formula & symmetry & case & functional & remark & result \\
\hline
AuRh$_{2}$Y$_{5}$ & Fmmm & - & DFT-HSE06 & - & N(E) within ~0.4 eV of E$_{F}$ 0.668 states/eV per atom \\
Al$_{3}$MgBa & I-4m2 & point defect Li$_\text{Mg}$, on 1 of 9 sublattice sites & MS-B86bl & - & N(E) within ~0.4 eV of E$_{F}$ 0.367 states/eV per atom \\
InCuAuPt & I-4m2 & (100)-oriented surface, thickness t = 6.0 Å & DFT-PBEsol & - & E$_{surf}$ 1.41 J/m² \\
GaCd$_{2}$LiS$_{4}$ & I-42m & neutral point defect V$_\text{Cd}$, simulation box of 32 atoms & DFT-HSE06 & - & calculated largest E$_{g}$ near the Fermi energy 2.324 eV; calculated E$_{gap}$ (HOMO-LUMO) 0.000 eV; M$_{tot}$ per cell 2 Bohr magnetons; max. atomic spin moment m$_{s}$ 0.289 Bohr magnetons \\
ordered Ta$_{0.875}$Nb$_{0.125}$ & I4/mmm & (100)-oriented surface, thickness t = 7.0 Å & vdW-DF2 & - & WF 4.98 eV \\
ordered GeS$_{0.25}$Se$_{0.75}$ & Pm & neutral point defect V$_\text{S}$ (site 1 of 2), simulation box of 32 atoms & r2SCAN+rVV10 & - & average displacement of first-nearest-neighbor atoms away from the defect site -0.337 Å; greatest distance moved by any host atom 0.409 Å \\
GaZr$_{4}$Si & I422 & neutral point defect V$_\text{Zr}$, simulation box of 24 atoms & DFT (LDA) & - & N(E) within ~0.4 eV of E$_{F}$ 0.981 states/eV per atom \\
Nb$_{3}$Ti$_{5}$C$_{4}$ & Cm & neutral point defect V$_\text{C}$ (site 1 of 3), simulation box of 24 atoms & DFT-HSE06 & - & N(E) within ~0.4 eV of E$_{F}$ 0.462 states/eV per atom \\
Al$_{6}$CrTi & P4/mmm & neutral point defect V$_\text{Cr}$, simulation box of 32 atoms & DFT-HSE06 & - & N(E) within ~0.4 eV of E$_{F}$ 0.266 states/eV per atom; degree of spin polarisation around E$_{F}$ -23.99 %; M$_{tot}$ per cell 5.811 Bohr magnetons; max. atomic spin moment m$_{s}$ 3.226 Bohr magnetons \\
Ga$_{2}$Ag$_{2}$S$_{3}$O & C2 & - & DFT-HSE06 & - & calculated VBM–CBM gap 2.02 eV \\
NbHf$_{2}$Se$_{2}$Te$_{4}$ & P3m1 & neutral point defect V$_\text{Se}$ (site 1 of 2), 36-atom cell, chemical potentials of the pure elements & mBEEF & doubtful: it includes the strain energy of another functional's geometry & formation energy E$_{f}$ 3.93 eV \\
PdCs$_{2}$F$_{4}$ & P4/mmm & point defect Ba$_\text{Cs}$, on 1 of 8 sublattice sites & DFT-PBEsol & - & M$_{tot}$ per cell 1 Bohr magnetons; max. atomic spin moment m$_{s}$ 0.159 Bohr magnetons \\
Ni$_{3}$Mg & P6$_{3}$/mmc & (0001)-oriented surface, thickness t = 8.2 Å & DFT-HSE06 & doubtful: it includes the strain energy of another functional's geometry & E$_{surf}$ 1.17 J/m² \\
Cd2Mn3O8 & C2/m & (110) surface, 10.0 Å film & HISS & not the ground state & electron affinity (EA) 4.31 eV \\
PtSnO$_{4}$ & Cmmm & - & DFT (LDA) & doubtful: it includes the strain energy of another functional's geometry & formation energy per atom -1.42 eV/atom \\
NbTiHfN$_{3}$ & P3m1 & (11-20)-oriented surface, thickness t = 7.7 Å & DFT-HSE06 & doubtful: it includes the strain energy of another functional's geometry & E$_{surf}$ 2.54 J/m² \\